* diamond cubic Si (Fd-3m), Sb on Si's site next to interstitial C, charge +2, spin 1/2, about Cs symmetry, nucleus: Si with 1 C at 1.82 Å, 2 Si at 2.33 Å and 1 Sb at 2.68 Å, 1.82 Å from the atom with the most spin: HSE06 (remark: the isotropic part lacks core polarization) isotropic hyperfine interaction with the ²⁹Si nucleus 38.5 MHz, ²⁹Si anisotropic HFCC A_aniso (A∥ = A_iso + 2A_aniso) -0.45 MHz
* beta-trisilicon tetranitride (P6_3/m, No. 176), substitutional hafnium on the silicon site (Hf_Si), charge -1, spin 1/2, about Cs symmetry, nucleus: Si with 4 N at 1.67 to 1.77 Å, 2.95 Å from the atom with the most spin: DD-PBE0 on HSE06 geometries (remark: the isotropic part lacks core polarization) isotropic hyperfine interaction with the ²⁹Si nucleus -17.2 MHz, ²⁹Si anisotropic HFCC A_aniso (A∥ = A_iso + 2A_aniso) -0.71 MHz
* 3C-SiC (F-43m), O on C's site, 3C polytype, charge +1, spin 1/2, about Td symmetry, nucleus: Si with 4 C at 1.88 to 1.92 Å, 2.99 Å from the atom with the most spin, mean of 12 alike: r2SCAN on HSE06 geometries (remark: the cell is far too small for this state; the isotropic part lacks core polarization) isotropic hyperfine interaction with the ²⁹Si nucleus -1.96 MHz, ²⁹Si anisotropic HFCC A_aniso (A∥ = A_iso + 2A_aniso) -0.40 MHz
* α-quartz SiO2 (P3221), C on Si's site next to interstitial O, charge -1, spin 1/2, about C1 symmetry, nucleus: Si with 4 O at 1.58 to 1.63 Å, 3.59 Å from the atom with the most spin: PBEsol on HSE06 geometries (remark: this charge is never the stable one; the isotropic part lacks core polarization) isotropic hyperfine interaction with the ²⁹Si nucleus 1.45 MHz, ²⁹Si anisotropic HFCC A_aniso (A∥ = A_iso + 2A_aniso) 0.39 MHz